Simulation summary

Q: What does r2SCAN+U give for Ca₂NiTiO₆ in R3̄?
A: The magnitude of C_Q(Ni) is 2.04 MHz, the highest NQR transition frequency for Ni is 1.02 MHz, the principal component of the electric field gradient at the titanium site is 0.86 ×10²¹ V/m², the titanium electric field gradient (EFG) asymmetry parameter is 0.00, the magnitude of C_Q(Ti) is 5.13 MHz and the highest NQR transition frequency for Ti is 1.10 MHz.

Q: What does r2SCAN+rVV10 give for BaRhBiSb in Cmcm?
A: The magnitude of C_Q(Sb) is 409 MHz and the highest NQR transition frequency for Sb is 116 MHz.

Task: estimate the r2SCAN result for Hf₂RuIn in P4/mmm.
Answer: magnitude of C_Q(Ru) 35.9 MHz, highest NQR transition frequency for Ru 10.8 MHz, principal component of the electric field gradient at the indium site -7.82 ×10²¹ V/m², indium electric field gradient (EFG) asymmetry parameter 0.00, magnitude of C_Q(In) 146 MHz and highest NQR transition frequency for In 24.3 MHz

Task: estimate the r2SCAN result for PdPt₂In₂ in C2/c.
Answer: magnitude of C_Q(In) 90.2 MHz and highest NQR transition frequency for In 14.0 MHz

Task: estimate the r2SCAN+rVV10 result for bismuth oxide iodate in Pca2₁.
Answer: magnitude of C_Q(I) 947 MHz and highest NQR transition frequency for I 284 MHz

Task: estimate the r2SCAN result for manganese aluminum germanide in Pnma.
Answer: magnitude of C_Q(Al) 6.00 MHz, highest NQR transition frequency for Al 1.79 MHz, principal component of the electric field gradient at the germanium site 4.41 ×10²¹ V/m², germanium electric field gradient (EFG) asymmetry parameter 0.98, magnitude of C_Q(Ge) 20.9 MHz and highest NQR transition frequency for Ge 3.19 MHz

Q: What does r2SCAN give for BaCa2Zn2Si2 in R-3m?
A: The magnitude of C_Q(Ca) is 2.06 MHz, the highest NQR transition frequency for Ca is 0.441 MHz, the principal component of the electric field gradient at the zinc site is 5.20 ×10²¹ V/m², the zinc electric field gradient (EFG) asymmetry parameter is 0.00, the magnitude of C_Q(Zn) is 15.3 MHz and the highest NQR transition frequency for Zn is 4.60 MHz.

Task: estimate the r2SCAN result for Ta2NbW in P4/mmm.
Answer: magnitude of C_Q(Nb) 3.49 MHz, highest NQR transition frequency for Nb 0.581 MHz, principal component of the electric field gradient at the tungsten site -2.60 ×10²¹ V/m² and tungsten electric field gradient (EFG) asymmetry parameter 0.00

Task: estimate the r2SCAN+U+rVV10 result for TlBiVCl₆ in P3̄1c.
Answer: magnitude of C_Q(Cl) 16.3 MHz and highest NQR transition frequency for Cl 8.76 MHz

Q: What does r2SCAN+rVV10 give for 1T-titanium(IV) sulfide in P3̄m1?
A: The magnitude of C_Q(S) is 1.97 MHz and the highest NQR transition frequency for S is 0.983 MHz.

Q: What does r2SCAN give for Sc₂Zn₃Al in P6₃/mmc?
A: The magnitude of C_Q(Zn) is 8.33 MHz, the highest NQR transition frequency for Zn is 2.50 MHz, the principal component of the electric field gradient at the aluminum site is 1.06 ×10²¹ V/m², the aluminum electric field gradient (EFG) asymmetry parameter is 0.00, the magnitude of C_Q(Al) is 3.76 MHz and the highest NQR transition frequency for Al is 1.13 MHz.

Task: estimate the r2SCAN result for NaZnZr₂F₁₁ in C2/m.
Answer: magnitude of C_Q(Zn) 3.68 MHz, highest NQR transition frequency for Zn 1.08 MHz, principal component of the electric field gradient at the zirconium site -5.76 ×10²¹ V/m², zirconium electric field gradient (EFG) asymmetry parameter 0.94, magnitude of C_Q(Zr) 24.5 MHz and highest NQR transition frequency for Zr 6.55 MHz

Q: What does r2SCAN+rVV10 give for SrGeSe2 in Pmn21?
A: The magnitude of C_Q(Ge) is 16.6 MHz and the highest NQR transition frequency for Ge is 2.69 MHz.

Q: What does r2SCAN give for BaReF8 in P4/nmm?
A: The magnitude of C_Q(Re) is 913 MHz and the highest NQR transition frequency for Re is 274 MHz.

Task: estimate the r2SCAN+U result for CsGdCoO₃ in Cmcm.
Answer: magnitude of C_Q(Gd) 656 MHz, highest NQR transition frequency for Gd 348 MHz, principal component of the electric field gradient at the cobalt site 9.18 ×10²¹ V/m², cobalt electric field gradient (EFG) asymmetry parameter 0.49, magnitude of C_Q(Co) 93.3 MHz and highest NQR transition frequency for Co 19.5 MHz

Q: What does r2SCAN+rVV10 give for AmScSb in P4/nmm?
A: The magnitude of C_Q(Sb) is 28.9 MHz and the highest NQR transition frequency for Sb is 8.67 MHz.